PbSbS2Br in C2/m by PBEsol → bulk modulus 32 GPa
wurtzite aluminum nitride by PBEsol → bulk modulus 202 GPa; vs lab value: bulk modulus 194 GPa (4-coordinated)
Sc5RuN6 (scandium ruthenium nitride) in P-3m1 by PET-OMat-S (machine-learned potential) → bulk modulus 208 GPa
HfWN2 in P-6 by SevenNet-l3i5 (machine-learned potential) → bulk modulus 267 GPa
PbTiCl6 (lead titanium chloride) in R3 by PET-OMat-S+D3(BJ) (machine-learned potential) → bulk modulus 13 GPa
silicon carbide in P-6m2 by GFN1-xTB (tight binding) → bulk modulus 79 GPa; vs lab value: SiC (β (cubic), F-43m): bulk modulus 224 GPa
RuNiSi4 (ruthenium nickel silicide) in R-3m by PET-OMat-S (machine-learned potential) → bulk modulus 150 GPa
Y2ScGaN4 in Cm by PET-OMAD-S+D3(BJ) (machine-learned potential) (remark: doubtful: the cell is unstable against strain in DFT) → bulk modulus 171 GPa